Calculations on the (001) face of SrZrO₃ (strontium zirconium trioxide) (space group C2/c, no. 15) (8.3 Å slab) with r²SCAN yield a calculated smallest direct gap of 4.152 eV. Calculations on Ge1 O7 Sc2 Si1 (space group Imma, no. 74) with r²SCAN (remark: doubtful: two programs disagree under PBEsol) yield a median energy of the optical transitions of 9.114 eV. With GGA-PBEsol, we obtain for ordered Ba₁.₅Sr₁.₅TaN₃ (space group Pm, no. 6) an energy of formation of -0.94 eV per atom. Calculations on P at the Sb position (site 1 of 3) in ordered In₀.₈₇₅Al₀.₁₂₅As₀.₆₂₅Sb₀.₃₇₅ (space group Pm, no. 6) (1 of 6 replaced) with PET-MAD-S 1.6 (machine-learned potential) yield a substitution energy of -0.18 eV. Calculations on Cs1 F6 Hg1 Li1 (space group P312, no. 149) with MS-PBEl yield a density of states within about 0.2 eV of the Fermi level of 1.101 states/eV per atom. With GGA-PBEsol, we obtain for Ag1 Ge2 Sr2 (space group C2/m, no. 12) (remark: without LO-TO splitting) a top optical phonon of 204 cm⁻¹. With mBJ, we obtain for Ag2 Cu1 Sc3 Se6 (space group P3̄1m, no. 162) a hole mass (harmonic mean over directions) of 0.413 m_e. With HISS, we obtain for Cd1 Ge2 Mn2 Re1 (space group Cccm, no. 66) a calculated band gap of 0.00 eV. With HSE06, we obtain for Ga at the Pb position in Br6 Pb1 Rb4 (space group R3̄c, no. 167) (1 of 4 replaced) a calculated widest gap near the Fermi level of 2.179 eV, a calculated gap between filled and empty levels of 1.056 eV, a net spin moment of the cell of 1 μB and a largest spin moment on one atom of 0.395 μB. With HSEsol, we obtain for the (100) surface of SrPdAl3 (space group I4mm) (10.8 Å film) (remark: doubtful: it includes the strain energy of another functional's geometry) a surface energy of 1.17 J/m². Calculations on Cr1 La2 O6 Zn1 (space group R3̄, no. 148) with HSE06 yield a largest spin moment on one atom of 1.969 μB. Calculations on neutral interstitial H in Ni1 Pt9 Si5 (space group I4̄m2, no. 119) (30-site supercell) with GGA-PBEsol yield a largest shift of a host atom of 0.109 Å. Calculations on Ag at the In position in In1 Sn3 (space group I4/mmm, no. 139) (1 of 9 replaced) with MS-PBEl yield a density of states within about 0.4 eV of the Fermi level of 0.503 states/eV per atom. With r²SCAN, we obtain for Al3N2P (space group Cmc21) an energy of formation of -1.22 eV per atom. With GGA-PBEsol, we obtain for the (010) face of Ga1 O2 Tl1 (space group Ima2, no. 46) (8.0 Å slab) a calculated smallest direct gap of 1.869 eV. Calculations on Mn4 Mo1 V1 (space group F4̄3m, no. 216) with GGA-PBEsol yield a density of states within about 0.4 eV of the Fermi level of 1.413 states/eV per atom. With vdW-DF3-opt1, we obtain for the (010) surface of Zr2Ti2C3 (space group C2/m) (6.5 Å film) a work function of 3.42 eV. Calculations on the (001) surface of Ta10W (space group C2/m) (6.2 Å film) with BEEF-vdW (remark: doubtful: it includes the strain energy of another functional's geometry) yield a surface energy of 2.98 J/m². With N12, we obtain for Hg at the Zn position in stannite-type Cu₂ZnSiTe₄ (1 of 4 replaced) (remark: doubtful: it includes the strain energy of another functional's geometry) a substitution energy of 0.48 eV. Calculations on a (0001) film of RhPd (about 9 Å thick ({0001} on the underlying hexagonal axes), with Li for the outermost Pd) with HSE06 yield a calculated band gap of 0.00 eV. With GGA-PBEsol, we obtain for RhAlIn2 (space group Pnma) a density of 7.801 g/cm³, a mean distance to the nearest neighbour of 2.580 Å, a lattice constant a of 6.896 Å, a mean distance from In to its 12 nearest neighbours of 3.064 Å and a mean distance from Al to its 12 nearest neighbours of 3.108 Å. Calculations on a neutral Cu vacancy in NbRh2Cu (space group P4/mmm) (32-atom cell, from the pure elements) with PET-OMat-S (machine-learned potential) yield a defect formation energy of 1.70 eV. Calculations on the (100) face of B1 Cr1 W1 (space group Pnma, no. 62) (8.8 Å slab) with r²SCAN yield a surface energy of 3.53 J/m². Calculations on Hf3 Se5 Sn2 Te5 (space group P1, no. 1) with r²SCAN yield a density of states within about 0.4 eV of the Fermi level of 0.165 states/eV per atom. Calculations on the (100) face of Cd1 Pb2 S3 (space group Immm, no. 71) (8.0 Å slab) with GGA-PBEsol yield a calculated band gap of 1.22 eV. Calculations on the (100) face of Ni5 Pt2 (space group C2/m, no. 12) (11.9 Å slab) with GGA-PBEsol yield a work function of 5.12 eV. Calculations on Sr3As2 (space group P-3m1) with PET-OMAD-S (machine-learned potential) yield a volume of 31.5 Å³ per atom. Calculations on the neutral P self-interstitial in Ba1 F1 Mn1 P1 (space group P4/nmm, no. 129) (32-site supercell) with GGA-PBEsol yield a largest shift of a host atom of 0.447 Å. Calculations on the (010) surface of Ga3AlBAs5 (space group Cm) (5.8 Å film) with r²SCAN yield a surface energy of 0.78 J/m². Calculations on Si at the Al position (next to 2 Al) in Al3 Cu1 Y3 (space group P1̄, no. 2) (1 of 12 replaced) with N12 yield a density of states within about 0.4 eV of the Fermi level of 0.816 states/eV per atom. With HSE06, we obtain for Cl6 Cs1 Pb1 Tl1 (space group P312, no. 149) a calculated smallest direct gap of 3.374 eV. Calculations on the (110) face of Au1 P1 Sr1 (space group P2₁3, no. 198) (9.3 Å slab) with HSE06 yield an electron affinity of 1.72 eV.